Calculations on the defect chalcopyrite HgAl₂Se₄(100) surface with HSE06, with the vacuum from r2SCAN yield an electron affinity by HSE06 of 4.77 eV and an ionisation energy by HSE06 at the most stable face of 7.20 eV.

Calculations on the TlNbO₄(010) surface (P2/c) with HSE06, with the vacuum from r2SCAN yield an electron affinity by HSE06 of 4.14 eV and an ionisation energy by HSE06 of 7.70 eV.

Calculations on the Th₂N₂Te(001) surface (I4/mmm) with HSE06, with the vacuum from r2SCAN yield an electron affinity by HSE06 of 3.84 eV and an ionisation energy by HSE06 of 6.21 eV.